Within ωB97X-D3(BJ), the gas-phase protolysis NiCp2 + HCOOH → Ni(HCOO)Cp + CpH is found to have a bond length r(Ni–C) (reactant 1, reacting bond) of 2.19 Å, a MBO(Ni–C) for the reacting bond in the first reactant of 1.87, a Hirshfeld charge of Ni in the first reactant of 0.23 e, a second reactant's reacting H–O bond length of 0.97 Å and a Mayer bond order (MBO) of the reactive H–O bond in the second reactant of 0.95.
the gas-phase Ni(CH2CHCH2)2 + Si2H6 silylation product complex before separation into Ni(CH2CHCH2)(SiH3) and SiH3CH2CHCH2 (singlet) was studied in ωB97X-D3(BJ), where its Ni-C bond length (bond that breaks during the reaction) equals 1.99 Å, its MBO(Ni–C) for the bond broken during the reaction equals 1.23, its length of the silicon–silicon bond that breaks during the reaction equals 4.05 Å, its Mayer index for the Si–Si bond that undergoes scission equals 0.00, its Ni–Si separation for the bond created by the reaction equals 2.25 Å and its Ni-Si MBO (bond formed on reaction) equals 0.72.
Within ωB97X-D3(BJ), the reactant complex of the gas-phase ligand exchange Ni(CH2CHCH2)Cp + AlH3 → NiHCp + AlH2(CH2CHCH2) (singlet) is found to have a Ni-C bond length (bond that breaks during the reaction) of 2.00 Å, a MBO(Ni–C) for the bond broken during the reaction of 1.90, an Al-H bond length (bond that breaks during the reaction) of 1.72 Å, a MBO(Al–H) for the bond broken during the reaction of 0.48, a Ni–H separation for the bond created by the reaction of 1.55 Å and a Ni-H MBO (bond formed on reaction) of 0.49.
Within ωB97X-D3(BJ), gaseous Ni(CO)3(py) (name: tricarbonyl(pyridine)nickel) is found to have a Ni–C distance (center to ligand) of 1.812 Å, a R_Ni–N of 2.089 Å, a smallest C–Ni–C bond angle of 112 deg, a max. bond angle C-Ni-C of 113 deg, a narrowest C–Ni–N angle of 106 deg and a widest C–Ni–N angle of 108 deg.